1. Ba3Sc2IrO9 [P-3m1]: r2SCAN frequency of the lowest-lying optical mode -45 1/cm
2. FeB2O4 [I-4]: r²SCAN+U frequency of the lowest-lying optical mode 173 1/cm
3. TaV3O10 [P4/n]: r²SCAN+rVV10 frequency of the lowest-lying optical mode 69 1/cm, highest Γ-point phonon frequency including LO–TO splitting 1052 1/cm
4. La2CuSbSe5 [Pnma]: r²SCAN+rVV10 frequency of the lowest-lying optical mode 24 1/cm, highest Γ-point phonon frequency including LO–TO splitting 244 1/cm
5. Cu(BF4)F [P4/n]: r²SCAN+U+rVV10 frequency of the lowest-lying optical mode 68 1/cm
6. ScVCoB6 [Pbam]: r2SCAN frequency of the lowest-lying optical mode 167 1/cm, highest zone-centre vibrational wavenumber excluding the longitudinal-optical (LO) shift 1028 1/cm, RMS phonon frequency 571 1/cm
7. NpWO6 [I4/m]: r²SCAN+U frequency of the lowest-lying optical mode -44 1/cm
8. SrMn(CO3)2 [R-3c]: r²SCAN+U frequency of the lowest-lying optical mode 53 1/cm
9. Ac2CuSbSe5 [Pnma]: r²SCAN+rVV10 frequency of the lowest-lying optical mode 34 1/cm, highest Γ-point phonon frequency including LO–TO splitting 236 1/cm
10. Cu2BeO3 [Pmmn]: r²SCAN+U+rVV10 frequency of the lowest-lying optical mode 112 1/cm
11. Cu6Cr3RhMo4O24 [R-3]: r2SCAN frequency of the lowest-lying optical mode 94 1/cm
12. Y5PdAu4Ga30 [P4/m]: r2SCAN frequency of the lowest-lying optical mode 18 1/cm, highest zone-centre vibrational wavenumber excluding the longitudinal-optical (LO) shift 271 1/cm, ν(Y) for oscillation in unison with its own images 69 1/cm
13. La2O2(O2) [P-1]: r²SCAN+rVV10 frequency of the lowest-lying optical mode 87 1/cm, highest Γ-point phonon frequency including LO–TO splitting 932 1/cm, total width of the hyperbolic bands 209 1/cm, frequency of the softest polar mode 87 1/cm
14. La2Sc2TeSe5 [Amm2]: r²SCAN+D4 frequency of the lowest-lying optical mode 56 1/cm, highest Γ-point phonon frequency including LO–TO splitting 298 1/cm, total width of the hyperbolic bands 182 1/cm, frequency of the softest polar mode 56 1/cm
15. Bi2CdTe4 [R-3m]: r²SCAN+rVV10 frequency of the lowest-lying optical mode 28 1/cm, highest Γ-point phonon frequency including LO–TO splitting 146 1/cm
16. Na2LiMnF5 [Ima2]: r²SCAN+U frequency of the lowest-lying optical mode 68 1/cm
17. TaVO5 [Pnma]: r²SCAN+U+rVV10 frequency of the lowest-lying optical mode 46 1/cm, highest Γ-point phonon frequency including LO–TO splitting 1039 1/cm, width of the range with a negative dielectric constant within the 770–1250 cm⁻¹ window 131 1/cm
18. Ca4CrRhV2O12 [P-1]: r²SCAN+U frequency of the lowest-lying optical mode 120 1/cm
19. La2CuSbSe4S [Pnma]: r²SCAN+rVV10 frequency of the lowest-lying optical mode 20 1/cm, highest Γ-point phonon frequency including LO–TO splitting 320 1/cm
20. YWO4 [Cmmm]: r²SCAN+U frequency of the lowest-lying optical mode 60 1/cm
21. La2Al2TeSe5 [Amm2]: r²SCAN+D4 frequency of the lowest-lying optical mode 50 1/cm, highest Γ-point phonon frequency including LO–TO splitting 352 1/cm, total width of the hyperbolic bands 197 1/cm, frequency of the softest polar mode 50 1/cm
22. Ti8O13 [R-3]: r²SCAN+U frequency of the lowest-lying optical mode 146 1/cm
23. Bi17W3O33 [P1]: r²SCAN+U frequency of the lowest-lying optical mode 28 1/cm
24. W4Se5S3 [R3m]: r²SCAN+rVV10 frequency of the lowest-lying optical mode 110 1/cm, highest Γ-point phonon frequency including LO–TO splitting 410 1/cm
25. PbGeTe2 [R3m]: r²SCAN+rVV10 frequency of the lowest-lying optical mode 31 1/cm, highest Γ-point phonon frequency including LO–TO splitting 153 1/cm
26. Ba2AuSn16 [Fd-3m]: r2SCAN frequency of the lowest-lying optical mode 32 1/cm, highest zone-centre vibrational wavenumber excluding the longitudinal-optical (LO) shift 177 1/cm, ν(Ba) for oscillation in unison with its own images 45 1/cm
27. Li2Sn2Te3 [R-3m]: r²SCAN+rVV10 frequency of the lowest-lying optical mode 30 1/cm, highest Γ-point phonon frequency including LO–TO splitting 329 1/cm
28. Be6Si5O12 [I-43m]: r2SCAN frequency of the lowest-lying optical mode 206 1/cm, width of the range with a negative dielectric constant within the 770–1250 cm⁻¹ window 196 1/cm